Simulation summary

PET-OMAD-S (machine-learned potential) gives CuCdSi2P4 in I-4 a formation enthalpy of -0.15 eV atom⁻¹.